DFT results

tetragonal Cs₃ZnICl₄ (I4/mcm, No. 140)
functional: HSE06
computed least direct gap: 5.04 eV

monoclinic K₂WO₃S (C2/m, No. 12)
functional: HSE06
computed least direct gap: 4.74 eV
computed band gap with spin-orbit coupling: 4.69 eV
density: 3.81 g/cm³
energy above competing phases: -7 meV/atom

rhombohedral TaReO₆ (R3̄, No. 148)
functional: r2SCAN
computed least direct gap: 1.16 eV

rhombohedral ordered Sr₂Hg₀.₅Cd₀.₅Sn (R3̄m, No. 166)
functional: r2SCAN
computed least direct gap: 0.25 eV

cubic strontium nitride fluoride (Fd3̄m, No. 227)
functional: HSE06
computed least direct gap: 2.45 eV

tetragonal aluminum orthovanadate (I4₁md, No. 109)
functional: r2SCAN
computed least direct gap: 1.02 eV

rhombohedral Ag₂SnTe₂ (R3̄m, No. 166)
functional: HSEsol
computed least direct gap: 1.25 eV
density: 7.19 g/cm³
energy above competing phases: 33 meV/atom

MnPdO3 (R-3)
functional: r²SCAN+U
computed least direct gap: 0.97 eV